With SevenNet-0 (machine-learned potential), we obtain for Pb2HfNbO6 [P4/mmm] (uniaxial strain ∥ [100]: -3%) an energy relative to the unstrained cell of 10.83 meV/atom and a uniaxial stress, positive in tension of -8.502 GPa.
Calculations on FeAg [R-3m] (under biaxial strain of +1.6% in the (10-10) plane) with MACE-MPA-0 (machine-learned potential) yield an energy relative to the unstrained cell of 3.775 meV/atom and a mean in-plane stress, positive in tension of 2.416 GPa.
Calculations on a 2D form of HfSiTe (hafnium silicon telluride) (ε_biax = +0.5% in plane) with SevenNet-0 (machine-learned potential) yield an energy relative to the unstrained cell of 0.450 meV/atom and a mean in-plane stress, positive in tension of 0.631 N/m.
With PET-OMAD-S (machine-learned potential), we obtain for Ta5NbC6 [C2/m] (+1.6% uniaxial strain along [100], other dimensions held) an energy relative to the unstrained cell of 3.892 meV/atom and a uniaxial stress, positive in tension of 7.079 GPa.